With PBE0-D3(BJ)//ωB97X-D3(BJ), we obtain for gaseous RhO(hfac)(CO) (hfac: hexafluoroacetylacetonate) (remark: the singlet is spin-contaminated, so the true gap may be twice this) an energy of the singlet relative to the triplet of 30.6 kJ/mol. Calculations on gaseous Mo(CH3CH(CH3)O)Br3 with ωB97M-V//ωB97X-D3(BJ) (remark: the singlet is spin-contaminated, so the true gap may be twice this) yield an energy of the singlet relative to the triplet of 33.6 kJ/mol. With ωB97M-V//ωB97X-D3(BJ), we obtain for gaseous Mo(OOH)Cl3 (remark: the singlet is spin-contaminated, so the true gap may be twice this) an energy of the singlet relative to the triplet of 33.6 kJ/mol. Calculations on gaseous Re(CH3N(CH3)NH)Cl4 with PW6B95-D3(BJ)//ωB97X-D3(BJ) (remark: the singlet is spin-contaminated, so the true gap may be twice this; strong spin-orbit coupling is left out) yield an energy of the singlet relative to the triplet of 43.0 kJ/mol.